Computed values

Task: estimate the r²SCAN result for Sb on C's site in Si2CN4 (Aea2).
Answer: Bader charge of the Sb atom (defect charge +1) 1.95 e, Bader charge of the Sb atom (defect charge -1) 1.44 e, Bader charge of the Sb atom (defect charge -2) 0.99 e and Bader charge of the Sb atom (defect charge -3) 1.27 e